compound	space group	system	theory	remark	result
trigonal Al3Cu2	P-3m1	substitutional Cl (Cl_Cu) in the off-centre configuration	RPBE	not checked against measurements; a lower pair with a displaced host atom isn't counted; only metastable, as the same atoms are lower as a pair	E_f − E_f,min for Cl sites, Cu-rich limit bounded by zero native defect formation energy 0.10 eV
cubic LuAl3	Pm-3m	added Cl atom, on an Al site, having kicked out the Al atom	RPBE	not checked against measurements; a host atom left its site as it relaxed; may not be converged with the cell's size	E_f − E_f,min for Cl sites, Al-rich limit bounded by zero native defect formation energy 1.13 eV; E_f − E_f,min for Cl sites, Lu-rich limit bounded by zero native defect formation energy 1.47 eV; defect formation energy relative to the lowest-energy Cl site, with chemical potentials halfway between their extremes 1.06 eV
orthorhombic TiSi2	Fddd	Cl incorporated on the Si sublattice, a < b < c	r²SCAN	not checked against measurements; a lower pair with a displaced host atom isn't counted	E_f − E_f,min for Cl sites, Si-rich limit bounded by zero native defect formation energy 0.31 eV